First-principles data

HSE06 hybrid DFT predicts that ordered Zn0.75Cd0.25O (No. 215) (remark: doubtful: it includes the strain energy of another functional's geometry) has an energy of mixing from ZnO and CdO in the F-43m structure of 24.08 meV/atom.